{"formula": "ordered Sn0.0625Ge0.1875Si0.75", "sg": "Cm", "case": "Si(i)^0 defect, 48-atom supercell, referenced to the pure elements", "xc": "PET-OMat-S (machine-learned potential)", "E_f [eV]": 2.64}
{"formula": "CuSn2SeS3", "sg": "R-3m", "case": "C(i)^0 defect, 28-atom supercell, referenced to the pure elements", "xc": "PET-OMat-S (machine-learned potential)", "E_f [eV]": 2.89}
{"formula": "Sr4TiCoO8", "sg": "Cmmm", "case": "neutral O vacancy (next to 1 Co), 28-atom cell, from the pure elements", "xc": "SOGGA", "remark": "doubtful: it includes the strain energy of another functional's geometry", "E_f [eV]": 2.92}
{"formula": "La3AlO", "sg": "Pm-3m", "case": "Al(La)^0 defect, 40-atom supercell, referenced to the pure elements", "xc": "AM05", "remark": "doubtful: it includes the strain energy of another functional's geometry", "E_f [eV]": 2.08}